At the PET-OMat-S (machine-learned potential) level, the intermetallic Fe3GaAl2(1 1 0) surface [P4/mmm] (8.1 Å film) shows a surface energy of 1.5 J/m².
According to PET-OMat-S (machine-learned potential), the (0 0 1) face of Nb3N (niobium nitride) [Pnma] (8.1 Å film) has a surface energy of 2.2 J/m².
According to DFT-HSE06, the (1 0 0) face of Zr2AuGe2 (zirconium gold germanide) [P4/mbm] (13.6 Å film) (remark: doubtful: it includes the strain energy of another functional's geometry) has a surface energy of 1.7 J/m².
According to DFT-r2SCAN, the (101) surface of Mg3PtAu2 [P4/mmm] (9.1 Å film) has a surface energy of 1.3 J/m².